Calculated properties

Q: What does r2SCAN+rVV10 give for tetragonal osmium tetraoxide (No. 121) (at a pressure of 6 GPa)?
A: The calculated bandgap is 3.0 eV.